Ge(111), with one H on each top Ge atom, etch step (*Ge)2Ge(OH)2 + HF(g) → (*Ge)GeF(OH)2 + *GeH (HF breaking the Ge-Ge back bond; once the site has reacted with 1 H2O), 1.25 nm² cell by RPBE//r2SCAN+rVV10 (remark: not checked against measurements) -> pre-reaction adsorption energy (negative = favorable) -0.37 eV, reaction energy from separated reactants to product 0.25 eV, product energy relative to the separated reactants at the best site found 0.17 eV